boron-doped wurtzite AlN (8.33% of cation sites), (0001) film at -2% biaxial strain, one quasi-random Al44B4N48 cell, uniform polarization reversal through the layered hexagonal structure | r2SCAN+rVV10 | ½ΔP on switching, c-axis component 148.3 μC cm⁻² | mean anion displacement between the two polarization states, relative to the cations 1.224 Å | path-averaged dynamical charge of the anion -2.92 e
boron-doped wurtzite AlN (4.17% of cation sites), (0001) film at +2% biaxial strain, one quasi-random Al46B2N48 cell, uniform polarization reversal through the layered hexagonal structure | DFT-PBEsol | ½ΔP on switching, c-axis component 126.2 μC cm⁻²
yttrium-doped wurtzite GaN (33.3% of cation sites), (0001) film at +3% biaxial strain, one quasi-random Ga32Y16N48 cell, uniform polarization reversal through the layered hexagonal structure | DFT (r2SCAN) | ½ΔP on switching, c-axis component 90.9 μC cm⁻²
magnesium-doped wurtzite ZnO (58.3% of cation sites), stress-free, one quasi-random Mg28Zn20O48 cell, uniform polarization reversal through the layered hexagonal structure | DFT-PBEsol | ½ΔP on switching, c-axis component 79.5 μC cm⁻²
gadolinium-doped wurtzite AlN (41.7% of cation sites), stress-free, one quasi-random Al28Gd20N48 cell, uniform polarization reversal through the layered hexagonal structure | DFT (r2SCAN) | ½ΔP on switching, c-axis component 102.1 μC cm⁻²
yttrium-doped wurtzite GaN (8.33% of cation sites), (0001) film at +3% biaxial strain, one quasi-random Ga44Y4N48 cell, uniform polarization reversal through the layered hexagonal structure | DFT (LDA) | ½ΔP on switching, c-axis component 117.0 μC cm⁻²
yttrium-doped wurtzite GaN (8.33% of cation sites), stress-free, one quasi-random Ga44Y4N48 cell, uniform polarization reversal through the layered hexagonal structure | DFT (r2SCAN) | ½ΔP on switching, c-axis component 126.6 μC cm⁻²
boron-doped wurtzite GaN (6.25% of cation sites), stress-free, one quasi-random Ga45B3N48 cell, uniform polarization reversal through the layered hexagonal structure | DFT (LDA) | ½ΔP on switching, c-axis component 140.1 μC cm⁻²